With r2SCAN meta-GGA, we obtain for SrAu4Al8Si in #99 a reflectance dip wavelength of 580 nm and a reflectance at the local minimum of the reflection spectrum of 29 %.
Calculations on Y2CSe in #194 with HSE06 hybrid DFT yield a theoretical bandgap of 0.5 eV.
Calculations on 19H-carborundum with GW (G0W0 from r2SCAN) yield a theoretical bandgap of 3.2 eV. Measurements on SiC (4H, P63mc) find a band gap of 3.26 eV (indirect).
With r2SCAN+rVV10, we obtain for Rb3Pa2USe6 in #12 a Pa–Se nearest-neighbor distance of 2.92 Å, a U–Se nearest-neighbor distance of 2.95 Å and a Rb–Se nearest-neighbor distance of 3.37 Å.